Calculated properties

compound & system & functional & remark & oxygen-17 quadrupolar coupling C_Q [MHz] & η (EFG) \\
\hline
InGaZnO4 with an amorphous structure & O atom (bonded to 2 Ga and 1 Zn at 1.84 to 1.91 Å), quenched, defect-free, sample ID 7 & r²SCAN & such values missed their lab check; a learned potential made the glass & 4.38 & 0.47 \\